First-principles data

Calculations on a (001)-oriented slab of CuLi2Sn2 (ca. 10 Å thick, outermost lithium exchanged for indium) with LDA (remark: doubtful) yield a density of states N(E) averaged over approximately EF ± 0.2 eV of 0.425 states/eV per atom. Calculations on a Cr dopant on an Al site (CrAl) in AlN3Ti4 MAX phase (12.5% Cr doping) with PBEsol+DMFT yield a maximum long-time d-shell magnetic moment in the paramagnetic phase of 4.007 μ_B and a maximum equal-time d-shell moment of 4.162 μ_B. With r2SCAN, we obtain for a W dopant on a Mo site (WMo) in Al4MoTi (I-4m2, #119) (substituted fraction x = 1/4) a unit cell dimension a of 3.907 Å, a cell length c of 24.02 Å, an average distance from the dopant site to its 12 nearest neighbors of 2.788 Å and a ΔV_atom/V_atom of -0.045 %. With rev-vdW-DF2, we obtain for Ge3SSe5 (P31m) a bulk modulus K of 36 GPa. Calculations on In2GaAs3 (P21) with r2SCAN yield a unit cell dimension a of 4.199 Å, a unit cell dimension b of 6.914 Å and a cell length c of 11.15 Å. With r2SCAN, we obtain for Sb substituting for In in Ni3In (P63/mmc) (1 in 6) a unit cell dimension a of 5.275 Å, a cell length c of 4.185 Å, an average distance from the dopant site to its 12 nearest neighbors of 2.623 Å and a ΔV_atom/V_atom of -0.427 %. With PET-OMat-S (machine-learned potential), we obtain for the (001) surface plane of AuCsTe (Pmma, #51) (t_film = 21.8 Å) a surface energy of 0.05 J/m². With r2SCAN, we obtain for a (110)-oriented slab of AsGa2P (ca. 10 Å thick, outermost arsenic exchanged for nitrogen) (remark: doubtful: the cells may differ in a second way, such as a distortion that only some of them made, so their differences needn't come from the stated change) an EA of 4.34 eV. Calculations on the (010) surface of HgZn3Te4 (Cm) (8.7 Å film) with r2SCAN yield an EA of 3.62 eV. With HLE16, we obtain for GaNaSi (P-3m1, #164) a calculated width of the largest electronic gap close to EF of 0.895 eV and a calculated energy of the lowest unoccupied state relative to the highest occupied state of 0.895 eV. Calculations on the neutral Sb vacancy (VSb) (4-fold site) in Ca2InPd4Sb3 (P-4m2, #115) (supercell of 30 atoms) with BEEF-vdW yield a density of states N(E) averaged over approximately EF ± 0.4 eV of 0.523 states/eV per atom. With r2SCAN, we obtain for Mo3Ti (P2_1/m, #11) an enthalpy of formation of -0.14 eV per atom.